{"formula": "CaC12", "sg": "P6/mmm", "case": "sheet, 2 layers", "xc": "r2SCAN", "work function [eV]": 3.5}
{"formula": "CaPdAs2", "sg": "Cmcm", "case": "(001) surface, 6.9 Å film", "xc": "HSE06", "remark": "doubtful: it includes the strain energy of another functional's geometry", "surface energy [J/m2]": 0.5}
{"formula": "WMo2S6", "sg": "Cm", "case": "sheet, 1 layer", "xc": "r²SCAN+D3(BJ)", "ionization energy [eV]": 6.1}
{"formula": "Al10NiMo", "sg": "R-3", "case": "Co substitutional on Ni (Co_Ni), 1/4 substitution", "xc": "r2SCAN", "substitution energy [eV]": 0.0}
{"formula": "TaWMoCo9", "sg": "R3m", "case": "Nb substituting for Ta, 1 in 4", "xc": "LDA", "remark": "doubtful: it includes the strain energy of another functional's geometry", "substitution energy [eV]": 0.3}
{"formula": "strontium tungstate (SrWO4)", "sg": "Cmc2_1", "case": "(110) surface plane, 7.5 Å thick layer", "xc": "HSE06", "calculated smallest direct gap [eV]": 4.849}
{"formula": "silicon (Si)", "case": "substitutional Br (Br_Si), 1/54 substitution", "xc": "PBEsol", "remark": "doubtful", "substitution energy [eV]": 2.1}
{"formula": "In4S2Se3Te", "case": "neutral Te-on-S antisite defect (Te_S) (site 1 of 2) in a sheet, periodic cell with 20 atoms", "xc": "HISS+SOC", "calculated widest gap near the Fermi level [eV]": 0.941, "calculated gap between filled and empty levels [eV]": 0.941}
{"formula": "Ga2In2P3As", "sg": "P3m1", "xc": "PET-OMAD-S (machine-learned potential)", "volume [Å³/atom]": 23}
{"formula": "Ti8O15", "sg": "P-1", "case": "N substituting for O (site 14 of 15), 1 in 30", "xc": "BLYP", "remark": "doubtful: it includes the strain energy of another functional's geometry", "substitution energy [eV]": 3.2}
{"formula": "(001) RuMgO4 surface", "sg": "P2_1/c", "case": "7.5 Å thick layer", "xc": "MS0", "density of states within about 0.2 eV of the Fermi level [states/eV per atom]": 0.692}
{"formula": "indium phosphide (InP)", "sg": "P4_2/mnm", "case": "(100) surface plane, 17.9 Å thick layer", "xc": "LDA", "remark": "doubtful: it includes the strain energy of another functional's geometry", "surface energy [J/m2]": 0.5, "expt.": "InP (F-43m): surface energy = 0.86 J/m² ((110) face, fracture surface energy)"}